Si-terminated Mo3Si(110) with one Mo atom 2.4 Å below the surface replaced by Ta was studied in r2SCAN+rVV10 on rescaled rev-vdW-DF2 geometries (remark: the same calculation in rev-vdW-DF2 missed its lab check on pure metals), where its formation energy of substitutional Ta on the Mo site (referenced to the elemental solids) equals -0.13 eV and its energy of the impurity at this site relative to the same kind of site 4.1 Å deep (negative means more stable here) equals 0.08 eV. Within r2SCAN+rVV10 on rescaled rev-vdW-DF2 geometries, a substitutional Pt impurity at a lattice site 1.2 Å beneath the (110) surface of Rh (remark: the same calculation in rev-vdW-DF2 missed its lab check on pure metals) is found to have a formation energy of substitutional Pt on the Rh site (referenced to the elemental solids) of -0.19 eV and an energy of the impurity at this site relative to the same kind of site 5.2 Å deep (negative means more stable here) of -0.13 eV. Within RPBE on rescaled rev-vdW-DF2 geometries, Ge substituting for one Ni atom at a depth of 4.2 Å in Al/Ni-terminated NiAl(110) (remark: the same calculation in rev-vdW-DF2 missed its lab check on pure metals) is found to have a substitution energy of Ge for Ni relative to solid Ge and ferromagnetic bulk Ni of 2.40 eV. I in place of one Si atom in the top plane of the Ru/Si-terminated CsCl-type RuSi(110) surface (I shifts off the site during geometry optimization) was studied in rev-vdW-DF2 (remark: this method missed its lab check on pure metals), where its ΔE for host + HI(g) → host with I replacing one Si + ½ H2(g) + Si(s) equals -0.14 eV and its energy of the impurity at this site relative to the same kind of site 4.2 Å deep (negative means more stable here) equals -5.06 eV. Within r2SCAN+rVV10 on rescaled rev-vdW-DF2 geometries, Al-terminated Al3Ta(110) with one Ta atom 4.0 Å below the surface replaced by Mg (remark: the same calculation in rev-vdW-DF2 missed its lab check on pure metals) is found to have a formation energy of substitutional Mg on the Ta site (referenced to the elemental solids) of 1.93 eV. Within BEEF-vdW on rescaled rev-vdW-DF2 geometries, one B-for-Si substitution 4.4 Å deep in tetragonal MoSi2(112) with Si termination (remark: the same calculation in rev-vdW-DF2 missed its lab check on pure metals) is found to have a B-on-Si defect formation energy E_f (chemical potentials: gas-phase BH3 − 3/2 H2 for B, elemental solid for Si) of 0.93 eV. Within BEEF-vdW on rescaled rev-vdW-DF2 geometries, In in place of one Si atom 3.0 Å below the Co/Si-terminated CoSi(100) surface (remark: the same calculation in rev-vdW-DF2 missed its lab check on pure metals; the clean slab may be magnetic) is found to have an In-on-Si defect formation energy E_f (chemical potentials: gas-phase InH3 − 3/2 H2 for In, elemental solid for Si) of 0.68 eV. Within rev-vdW-DF2, As-doped stepped Ir(211) (one dopant atom on the Ir site 0.7 Å below the surface) (As shifts off the site during geometry optimization) (remark: this method missed its lab check on pure metals; metastable, as the impurity lies lower away from the site) is found to have an As-on-Ir defect formation energy E_f (chemical potentials: gas-phase AsH3 − 3/2 H2 for As, elemental solid for Ir) of -1.20 eV and an energy of the impurity at this site relative to the same kind of site 4.6 Å deep (negative means more stable here) of -1.96 eV.